Calculated properties

Ba2CrWO6 in I4/mmm by r²SCAN+U+rVV10 -> heat of formation -2.79 eV atom⁻¹
tetragonal YFeSi in No. 129 by GGA-PBEsol -> heat of formation -0.70 eV atom⁻¹
monoclinic RbTi(SO4)2 in No. 12 by r²SCAN -> heat of formation -2.01 eV atom⁻¹
W3Tc in Pm-3n by r²SCAN -> heat of formation 0.06 eV atom⁻¹
cubic Ba2MgMnO6 in No. 225 by GGA-PBE -> heat of formation -2.18 eV atom⁻¹
rhombohedral Ce2Mn2Fe15 in No. 166 by r²SCAN -> heat of formation 0.06 eV atom⁻¹
tetragonal PdPtCu in No. 107 by r²SCAN -> heat of formation -0.11 eV atom⁻¹
monoclinic Li2CrCl4 in No. 12 by r²SCAN+rVV10 -> heat of formation -1.83 eV atom⁻¹
BeNiCl in P4/nmm by r²SCAN+rVV10 -> heat of formation -0.30 eV atom⁻¹
monoclinic Ba2MnFeO5 in No. 9 by r²SCAN -> heat of formation -2.42 eV atom⁻¹
tetragonal BaTcPF in No. 129 by r²SCAN -> heat of formation -2.10 eV atom⁻¹
CaCuBi in P63mc by r²SCAN -> heat of formation -0.57 eV atom⁻¹
tetragonal Ba11VO13 in No. 123 by r²SCAN+U -> heat of formation -2.86 eV atom⁻¹
triclinic Ag3CuF6 in No. 2 by r²SCAN+rVV10 -> heat of formation -1.46 eV atom⁻¹
triclinic Fe15MoO24 in No. 1 by r²SCAN+U -> heat of formation -1.67 eV atom⁻¹
orthorhombic TaCoSi in No. 62 by GGA-PBE -> heat of formation -0.72 eV atom⁻¹
Cr5O9Cl6 in R3 by r²SCAN+rVV10 -> heat of formation -1.64 eV atom⁻¹
monoclinic NaCoFeO3 in No. 9 by r²SCAN+U -> heat of formation -1.59 eV atom⁻¹
hexagonal Y5Ga3 in No. 193 by GGA-PBE -> heat of formation -0.51 eV atom⁻¹
monoclinic Rb2TlGaF6 in No. 14, no spin by r²SCAN -> heat of formation -2.81 eV atom⁻¹
monoclinic silicon telluride in No. 12 by r²SCAN+rVV10 -> heat of formation -0.07 eV atom⁻¹; vs experiment: Si2Te3 (P-31c): formation enthalpy = -18.6 kcal/mol, or -0.161 eV/atom (298 K)
orthorhombic BaCuS2 in No. 64 by r²SCAN -> heat of formation -1.28 eV atom⁻¹
Rb2MoS3 in Cmcm by r²SCAN+rVV10 -> heat of formation -1.08 eV atom⁻¹
tetragonal rubidium hexaiodoplatinate in No. 128 by GGA-PBE -> heat of formation -0.79 eV atom⁻¹